Formula	System	Method	Remark	Result
surface reaction SiH2F2_ads → SiHF2_ads + H_ads on tetragonal MoSi2(110) terminated by both Mo and Si atoms	-	RPBE//rev-vdW-DF2	not checked against measurements	reaction energy (each species adsorbed separately) 0.00 eV
bare Mo(110) surface	reaction Mo(CO)6 → Mo(CO)5* + CO* at a full inhibitor layer of 1,3-dimethylimidazol-2-ylidene (bound by IMe → C5H7N2* + ½ H2; 2.6 per nm²), less one molecule per cell,, lateral cell area: 1.54 nm²	r2SCAN+rVV10	not checked against measurements	reaction energy (from the separated reactants to the adsorbed products) -5.26 eV
IrF(ads) → Ir(ads) + F(ads) on I-covered Ir(111) (2.9 I atoms/nm²)	simulation cell of 1.03 nm² in the surface plane	rev-vdW-DF2	this method puts whole depositions too far uphill	reaction energy (each species adsorbed separately) 0.84 eV
elementary step CH3C(CH)C(CH2)(CH3)O* + * → CH3C(C)C(CH2)(CH3)O* + H* on Ru(0001)	-	r2SCAN+rVV10//rev-vdW-DF2	not checked against measurements	reaction energy (each species adsorbed separately) -0.59 eV
RhH* dissociation to Rh* and H* on the Rh(111) surface	-	RPBE//rev-vdW-DF2	this method puts whole depositions too far uphill	reaction energy (each species adsorbed separately) 0.09 eV
TiN(111), with a full layer of O in the places of the next N, and H on one O in three	reaction O-H* + Hf(NMe2)4 → O-Hf(NMe2)3* + HNMe2 (first ligand exchange), 0.93 nm² cell	r2SCAN+rVV10	not checked against measurements	reaction energy (from the separated reactants to the separated products, at the best site found) -1.83 eV
the reaction SiH4* + Cl* → SiH3* + HCl* on Si-terminated C49-TiSi2(021) (axes a < c < b)	-	RPBE//rev-vdW-DF2	not checked against measurements	reaction energy (each species adsorbed separately) 0.27 eV
dissociation of adsorbed CH3NH into CH3N* and H* on Si-terminated Mo5Si3(110)	-	rev-vdW-DF2	not checked against measurements	reaction energy (each species adsorbed separately) -0.35 eV
borosilicate glass with an atomic ratio B:Si = 4:15 (modeled as Si30B8O72)	reaction Si-O + H2O → Si-OH + H-O of one molecule with one Si-O bond, one bond chosen as representative, 1.63 Å long, coordination 4 O at the attacked Si and 2 Si at the leaving O, angle at that O 140°	PBE0-D3(BJ) on r2SCAN+rVV10 geometries	the same calculation in r2SCAN+rVV10 missed its lab check on reaction energies; the glass is a bond-switching model	reaction energy (from the free gas and the empty glass, negative if favourable) 0.54 eV
dissociation of adsorbed SiF2I2 into SiF2I* and I* on Si-terminated CoSi2(111)	-	optB88-vdW//rev-vdW-DF2	not checked against measurements	reaction energy (each species adsorbed separately) -1.23 eV
surface reaction Al(C2H5)F2* → Al(C2H5)F* + F* on the Al-terminated γ-TiAl(110) surface	-	r2SCAN+rVV10//rev-vdW-DF2	this method puts whole depositions too far uphill; the slab's lower magnetic state isn't used	reaction energy (each species adsorbed separately) 0.49 eV
AlN in the amorphous state	reaction Al-N + HBr → Al-Br + H-N of one molecule with one Al-N bond, attack on Al bonded to 4 N, cleaving one typical 1.87 Å bond to N that links 3 Al, at 110° and 114° to that bond	PBE0-D3(BJ) on r2SCAN+rVV10 geometries	the same calculation in r2SCAN+rVV10 missed its lab check on reaction energies; a learned potential made the glass; other bonds change too; the search is unsure in glasses with a metal; the molecule falls apart with no barrier; the attacked bond doesn't fully break	reaction energy (from the free gas and the empty glass, negative if favourable) 2.70 eV
elementary step CH2C(O)CHN(CH2)CH2O* + * → CH2N(CH2)CHC(CH2)O* + O* on Cu(111)	-	rev-vdW-DF2	not checked against measurements	reaction energy (each species adsorbed separately) 0.51 eV
fluorosilicate glass (SiOF) with 7% F (modelled as Si36F8O68)	reaction Si-F + H2O → Si-OH + HF of one molecule with one Si-F bond, at one 1.58 Å bond picked as typical, with the attacked Si bonded to F at 1.58, O at 1.60, O at 1.60 and O at 1.63 Å, and the leaving F to 1 Si	rev-vdW-DF2 on r2SCAN+rVV10 geometries	the same calculation in r2SCAN+rVV10 missed its lab check on reaction energies; the glass is a bond-switching model	reaction energy (from the free gas and the empty glass, with the by-product removed to the gas, negative if favourable) 0.29 eV
bare W(110)	reaction Si(nBu)(OH)3 → C4H11O3Si* + H* (by O-H scission; Si(nBu)(OH)3 = butyltrihydroxysilane), 1.13 nm² cell	rev-vdW-DF2//r2SCAN+rVV10	not checked against measurements	reaction energy (from the separated reactants to the adsorbed products, with the surface annealed) -3.02 eV
surface reaction CHC(ads) → CH(ads) + C(ads) on Ru/Si-terminated, CsCl-structured RuSi(110)	-	optB88-vdW//rev-vdW-DF2	not checked against measurements	reaction energy (each species adsorbed separately) 0.44 eV
RhF2* → RhF* + F* on Al/Rh-terminated RhAl(110)	-	RPBE//rev-vdW-DF2	this method puts whole depositions too far uphill	reaction energy (each species adsorbed separately) -0.01 eV
CH3CH(CH3)N* → CH3C(CH3)N* + H* on Al/Ni-terminated NiAl(110)	-	optB88-vdW//rev-vdW-DF2	not checked against measurements	reaction energy (each species adsorbed separately) 0.37 eV
amorphous Al2O3 with 7.2 OH/nm²	reaction [C4H7O2]* + Mo(CO)6 → [C4H7O2]Mo(CO)5* + CO at a full inhibitor layer of butanoic acid (bound by nPrCOOH + OH* → C4H7O2* + H2O; 4.5 per nm²), less one molecule per cell,, lateral cell area: 1.11 nm²	ωB97M-V//r2SCAN+rVV10	not checked against measurements; one patch of a glass that a learned potential made; the reference layer relaxed to a lower form; the slab has a lower form	reaction energy (from the separated reactants to the adsorbed products) 0.18 eV; reaction energy (from the separated reactants to the separated products) 0.26 eV
clean Si(001)-2×1	reaction C (second layer) + Si (top layer) → C (top layer) + Si (second layer) (direct exchange between the top two layers; the two bonded atoms swap places directly, with no adatom or vacancy to help), 2.36 nm² cell	HSE06-D3(BJ)//r2SCAN+rVV10	not checked against measurements; a bare dimer is flat rather than buckled in some state	reaction energy -0.51 eV; reaction energy (to the product, at the best site found) -0.65 eV
H/Ge(100)-(2×1) with H-Ge-Ge-H dimers	etch step (*Ge)2GeF2 + F2(g) → (*Ge)GeF3 + *GeF (F2 breaking the Ge-Ge back bond; once the site has reacted with 1 HF), periodic slab with a lateral area of 1.28 nm²	HSE06-D3(BJ)//r2SCAN+rVV10	not checked against measurements	reaction energy (from the separated reactants to the product) -5.85 eV; reaction energy (from the separated reactants to the product, at the best site found) -6.07 eV
reaction Sc(MeCp)* → Sc* + (MeCp)* on Al/Sc-terminated Al3Sc(111)	-	optB88-vdW//rev-vdW-DF2	this method puts whole depositions too far uphill	reaction energy (each species adsorbed separately) 1.35 eV
amorphous Si3N4, surface groups: 4.3 NH2/nm² + 4.3 NH/nm²	reaction N-H* + WCl5 → N-WCl4* + HCl at a full inhibitor layer of acetic acid (bound by AcOH + NH2* → C2H3O2* + NH3; 4.3 per nm²), less one molecule per cell,, lateral cell area: 1.16 nm²	HSE06-D3(BJ)//r2SCAN+rVV10	not checked against measurements; its edge-sharing tetrahedra may be unusually reactive; one patch of a glass that a learned potential made; the slab has a lower form	reaction energy (from the separated reactants to the separated products) -0.83 eV
elementary step CH2CHCH2* + * → CH2CHCH* + H* on Ni(111)	-	RPBE//rev-vdW-DF2	not checked against measurements	reaction energy (each species adsorbed separately) 0.07 eV
H-terminated Si(111) (one H per surface Si atom)	etch step (*Si)3Si• + Cl2(g) → (*Si)3SiCl + Cl(g) (the dangling bond taking Cl from Cl2), periodic slab with a lateral area of 1.15 nm²	rev-vdW-DF2//r2SCAN+rVV10	not checked against measurements; other bonds change too; without the halogen atom's spin-orbit coupling	reaction energy (from the separated reactants to the separated products) -1.49 eV; reaction energy (from the separated reactants to the adsorbed products, before desorption) -3.10 eV
formation of MoO(NH2)* and H2O* from MoO(H2O)(NH2)* on the Mo/N-terminated (001) facet of β-phase Mo2N	-	rev-vdW-DF2	this method puts whole depositions too far uphill	reaction energy (each species adsorbed separately) -0.08 eV
F-terminated Si0.5Ge0.5(100)-(2×1) surface with one F per dimer atom	etch step F(g) → F (on the site's own Si), with the surface's Ge-Si (the named bond) parted (the first reaction of F• near the Si-Ge back bond of (*Ge)2SiF2; once the site has reacted with 1 F2), Si site, starting bonds (Å): F 1.58, F 1.59, Ge 2.37, Ge 2.37, cell 1.22 nm²	RPBE//r2SCAN+rVV10	not checked against measurements; a structure isn't fully relaxed; its electronic state is in doubt; one random arrangement of the alloy	reaction energy (from the separated reactants to the product) -4.02 eV
amorphous SiO2 containing one OH for every six silicon atoms (simulated as Si36O75H6)	reaction Si-O + H2O → Si-OH + H-O of one molecule with one Si-O bond, for one 1.64 Å Si–O bond chosen for its low-energy transition state, attacked Si coordinated by 4 O, leaving O by 2 Si, Si–O–Si angle 120°	PBE0-D3(BJ) on r2SCAN+rVV10 geometries	the same calculation in r2SCAN+rVV10 missed its lab check on reaction energies; the glass is a bond-switching model	reaction energy (from the free gas and the empty glass, negative if favourable) -0.44 eV
the reaction SiF2I2* → SiFI2* + F* on Si-terminated IrSi(011) (axes b < a < c)	-	RPBE//rev-vdW-DF2	not checked against measurements	reaction energy (each species adsorbed separately) -1.63 eV
CH2NH(ads) → CH2(ads) + NH(ads) on mixed-terminated (Al/Co) CoAl(110)	-	rev-vdW-DF2	not checked against measurements	reaction energy (each species adsorbed separately) -0.12 eV
reaction Al(CH3)2ClI* + TaI4* → Ta(CH3)I4* + Al(CH3)ClI* on the Al-terminated Al3Ta(110) surface	-	RPBE//rev-vdW-DF2	this method puts whole depositions too far uphill	reaction energy (each species adsorbed separately) 0.78 eV
reaction Rh(C2H4)* → Rh* + C2H4* on Si-terminated MnP-type RhSi(011) (axes b < a < c)	-	rev-vdW-DF2	this method puts whole depositions too far uphill	reaction energy (each species adsorbed separately) 0.56 eV